SrPrCuSe3 (Pnma)
functional: r²SCAN+rVV10
bulk modulus: 51 GPa

Fe31Si12 (P321)
functional: r²SCAN
states at the Fermi level: 0.65 per eV per atom

Sc3Fe2Ge4 (P-1)
functional: r²SCAN
states at the Fermi level per eV per atom of its element (Sc 3d): 0.56
states at the Fermi level per eV per atom of its element (Fe 3d): 0.59
states at the Fermi level per eV per atom of its element (Ge 4s): 0.011
states at the Fermi level per eV per atom of its element (Ge 4p): 0.13

NaHI2O6 (C2/c)
functional: r²SCAN
quadrupole coupling size (H): 0.040 MHz
highest NQR line (H): 0.032 MHz
field gradient Vzz (I): -57.1 ×10²¹ V/m²
field gradient's asymmetry (I): 0.29
quadrupole coupling size (I): 950 MHz
highest NQR line (I): 280 MHz

LaSeCl (Pnma)
functional: r²SCAN+rVV10 shifted to the HSE06 gap
refractive index at 589 nm (along a): 2.69
refractive index at 589 nm (along b): 2.70
refractive index at 589 nm (along c): 2.58

MgCu2Si2 (I4/mmm)
functional: r²SCAN
shear modulus: 30.2 GPa
Young's modulus: 83.1 GPa
Poisson ratio: 0.37
density: 4.63 g/cm³
hydrostatic bulk modulus: 108 GPa
universal anisotropy index: 0.42

C3H7ClFN (P2_1/c)
functional: r²SCAN+rVV10
elastic constant (C44): 12.8 GPa
elastic constant (C55): 10.0 GPa
elastic constant (C66): 10.3 GPa
elastic constant (C15): -0.6 GPa
elastic constant (C25): 1.1 GPa
elastic constant (C35): -2.8 GPa

Rb2EuMgBi2 (P-4m2)
functional: r²SCAN+rVV10
quadrupole coupling size (Eu): 48.3 MHz
highest NQR line (Eu): 14.5 MHz
field gradient Vzz (Mg): 0.75 ×10²¹ V/m²
field gradient's asymmetry (Mg): 0.00
quadrupole coupling size (Mg): 3.62 MHz
highest NQR line (Mg): 1.09 MHz

HgSbP (P3m1)
functional: HSE06
theoretical band gap with spin-orbit coupling: 0.00 eV

MoSi (P2_13)
functional: r²SCAN
reflectance (450 nm): 47 %
reflectance (550 nm): 44 %
reflectance (633 nm): 39 %
reflectance (650 nm): 39 %

Pd2Pt5Sn (Pbam)
functional: r²SCAN
permittivity at 633 nm (ε1): -13
permittivity at 633 nm (ε2): 22

BaSr2InN (P4/mmm)
functional: r²SCAN+rVV10
states at the Fermi level per eV per atom of its element (Ba 5d): 0.32
states at the Fermi level per eV per atom of its element (Sr 4d): 0.26
states at the Fermi level per eV per atom of its element (In 5s): 0.015
states at the Fermi level per eV per atom of its element (In 5p): 0.92
states at the Fermi level per eV per atom of its element (N 2p): 0.35